DFT results

Within r2SCAN on HSE06 geometries, the N-Hf pair (N$_{i}$–Hf$_{Al}$) in wurtzite AlN (charge +1, spin 1/2, about C1 symmetry, nucleus: Hf with 6 N at 2.02 to 2.68 Å, part of the defect, 2.05 Å from the atom with the most spin) is found to have an atomic spin population (Voronoi partitioning) of -0.012 electrons.

The H-Si pair (H$_{i}$–Si$_{Hf}$) in o-HfO$_2$ in Pca2$_1$, #29 (charge 0, spin 1/2, about C1 symmetry, nucleus: Hf with 7 O at 2.09 to 2.28 Å, 3.29 Å from the atom with the most spin) was studied in HSE06 (remark: this charge is never the stable one; the electron may be partly the host's own), where its atomic spin population (Voronoi partitioning) equals 0.004 electrons and its N$_d$↑ − N$_d$↓ in the atom's PAW sphere equals 0.003 electrons.

Within HSE06, the vacancy-N pair (V$_{La}$–N$_{O}$) in hexagonal La$_2$O$_3$ (charge -3, spin 1/2, on the O site with 6 La at a mean 2.73 Å, about C1 symmetry, nucleus: La with 6 O at 2.37 to 2.78 Å and 1 N at 2.42 Å, 2.42 Å from the atom with the most spin) is found to have an atomic spin population (Voronoi partitioning) of 0.058 electrons, a PAW-sphere s spin population of the atom of 0.006 electrons, a net p-electron spin within the atom's projector augmented-wave sphere of 0.025 electrons, a N$_d$↑ − N$_d$↓ in the atom's PAW sphere of 0.018 electrons and a f component of the site's PAW-sphere spin magnetisation of 0.011 electrons.

Mg on Ge's site in diamond-cubic Ge in Fd-3m (at the measured lattice, charge -1, spin 1/2, about Cs symmetry, nucleus: Ge with 3 Ge at 2.42 to 2.44 Å and 1 Mg at 2.51 Å, 4.17 Å from the atom with the most spin, mean of 2 alike) was studied in PBEsol on HSE06 geometries (remark: not fully relaxed; probably depends on the cell's size; sensitive to the k-mesh), where its atomic spin population (Voronoi partitioning) equals 0.026 electrons.

Mg-site Au (Au$_{Mg}$) in periclase (MgO) (charge +2, spin 1/2, about D4h symmetry, nucleus: Au with 6 O at 2.02 to 2.21 Å, part of the defect and with the most spin) was studied in HSE06, where its atomic spin population (Voronoi partitioning) equals 0.383 electrons, its PAW-sphere s spin population of the atom equals -0.003 electrons, its net p-electron spin within the atom's projector augmented-wave sphere equals -0.014 electrons and its N$_d$↑ − N$_d$↓ in the atom's PAW sphere equals 0.389 electrons.

Zn on Si's site next to interstitial Cr in diamond cubic Si in Fd-3m (charge -1, spin 5/2, about C3v symmetry, nucleus: Si with 3 Si at 2.34 to 2.38 Å, 1 Zn at 2.45 Å and 1 Cr at 2.68 Å, 2.68 Å from the atom with the most spin, mean of 3 alike) was studied in HSE06, where its atomic spin population (Voronoi partitioning) equals 0.051 electrons, its PAW-sphere s spin population of the atom equals -0.002 electrons, its net p-electron spin within the atom's projector augmented-wave sphere equals 0.005 electrons and its N$_d$↑ − N$_d$↓ in the atom's PAW sphere equals 0.004 electrons.

Within r2SCAN on HSE06 geometries, the O-Ge pair (O$_{i}$–Ge$_{Y}$) in cubic Y$_2$O$_3$ (charge +2, spin 1/2, on the Y site with 6 O at a mean 2.28 Å, about C1 symmetry, nucleus: Y with 7 O at 2.23 to 2.54 Å, 2.26 Å from the atom with the most spin) is found to have an atomic spin population (Voronoi partitioning) of -0.011 electrons.

A substitutional Hg dopant (Hg$_{C}$) in C in Fd$\bar{3}$m, #227 (charge 0, spin 1, about C2v symmetry, nucleus: Hg with 4 C at 1.91 to 1.96 Å, part of the defect, 1.96 Å from the atom with the most spin) was studied in PBEsol on HSE06 geometries, where its atomic spin population (Voronoi partitioning) equals 0.290 electrons.

Ti-site Cr (Cr$_{Ti}$) in anatase (TiO$_2$) (charge 0, spin 1, about C2v symmetry, nucleus: Ti with 6 O at 1.86 to 2.04 Å, 3.02 Å from the atom with the most spin, mean of 2 alike) was studied in HSE06, where its atomic spin population (Voronoi partitioning) equals 0.009 electrons, its PAW-sphere s spin population of the atom equals 0.002 electrons, its net p-electron spin within the atom's projector augmented-wave sphere equals 0.002 electrons and its N$_d$↑ − N$_d$↓ in the atom's PAW sphere equals 0.008 electrons.

The Si vacancy complexed with Si-site vanadium in 4H-SiC (4H polytype, charge -1, spin 1, on the hexagonal site of Si and the quasi-cubic site of Si, about Cs symmetry, nucleus: C with 3 Si at 1.83 Å, 3.33 Å from the atom with the most spin, mean of 2 alike) was studied in r2SCAN on HSE06 geometries, where its atomic spin population (Voronoi partitioning) equals 0.501 electrons.

Si-site Pd (Pd$_{Si}$) in zinc blende SiGe (an ordered alloy, charge -1, spin 1/2, about C1 symmetry, nucleus: Ge with 4 Si at 2.40 to 2.41 Å, 6.13 Å from the atom with the most spin) was studied in HSE06 (remark: not the lowest state that a search found; the ground state is unsure; sensitive to the k-mesh), where its atomic spin population (Voronoi partitioning) equals 0.029 electrons, its PAW-sphere s spin population of the atom equals 0.004 electrons, its net p-electron spin within the atom's projector augmented-wave sphere equals 0.015 electrons and its N$_d$↑ − N$_d$↓ in the atom's PAW sphere equals 0.001 electrons.

Within PBEsol on HSE06 geometries, the Y-Ga pair (Y$_{Al}$–Ga$_{Al}$) in alpha-Al$_2$O$_3$ in R$\bar{3}$c, #167 (charge +1, spin 1/2, about C1 symmetry, nucleus: Y with 8 O at 2.07 to 3.07 Å, part of the defect, 4.24 Å from the atom with the most spin) is found to have an atomic spin population (Voronoi partitioning) of 0.007 electrons.

F on O's site next to Ti on Ga's site in β-Ga2O3 in C2/m (charge +1, spin 1/2, on the O site with 3 Ga at a mean 1.91 Å and the Ga site with 6 O at a mean 2.00 Å, about C1 symmetry, nucleus: Ti with 5 O at 1.95 to 2.14 Å and 1 F at 2.14 Å, part of the defect and with the most spin) was studied in r2SCAN on HSE06 geometries, where its atomic spin population (Voronoi partitioning) equals 0.896 electrons.

Ge on Si's site next to Mg on Si's site in β-Si3N4 in P63/m (charge -1, spin 1/2, about Cs symmetry, nucleus: Si with 4 N at 1.65 to 1.77 Å, 3.48 Å from the atom with the most spin, mean of 2 alike) was studied in r2SCAN on HSE06 geometries, where its atomic spin population (Voronoi partitioning) equals 0.000 electrons.

The Ta-Cl pair (Ta$_{Zr}$–Cl$_{O}$) in monoclinic ZrO$_2$ (charge +1, spin 1/2, on the O site with 3 Zr at a mean 2.09 Å, about C1 symmetry, nucleus: Zr with 7 O at 2.04 to 2.32 Å, 4.0 Å from the atom with the most spin) was studied in DD-PBE0 on HSE06 geometries, where its atomic spin population (Voronoi partitioning) equals 0.019 electrons.

The Mn-In pair (Mn$_{Ga}$–In$_{Ga}$) in wurtzite GaN in P6$_3$mc, #186 (charge -1, spin 5/2, about Cs symmetry, nucleus: Mn with 4 N at 2.06 to 2.07 Å, part of the defect and with the most spin) was studied in DD-PBE0 on HSE06 geometries, where its atomic spin population (Voronoi partitioning) equals 4.515 electrons.